Calculated properties

Compound  Symmetry  Case  Method  Volume [Å³/atom]
CdSnS$_3$  R3m, rhombohedral  uniaxial strain ε = +1.5% along [1$\bar{1}$00]  PBE+D3(BJ)  21.7
trigonal Mo2 S1 Se1 Te2  P3m1, #156  -  SevenNet-0+D3(BJ) (machine-learned potential)  21.5
CdMg$_5$S$_3$Te$_3$  P3m1, trigonal  -  PET-OMAD-S (machine-learned potential)  27.7
HfTiNb$_2$N$_4$  Pmm2, orthorhombic  +0.75% isotropic strain within the (001) plane  PET-MAD-S 1.6 (machine-learned potential)  10.8